With r2SCAN+rVV10, we obtain for a surface In atom (bonded to 4 O, and to Cl of the adsorbate; 1.1 Å below the adsorbate-free surface's top heavy atom) beside intact adsorbed Si2Cl6 on clean a-InGaZnO$_4$ slab (coverage 0.86 per nm²) (remark: one small patch, and a learned potential made the glass; at best metastable, as a reacted form is lower) an In-O bond length (min) of 1.97 angstrom, a longest In-O bond distance of 2.27 angstrom and a bond length between surface In and adsorbate Cl of 2.74 angstrom.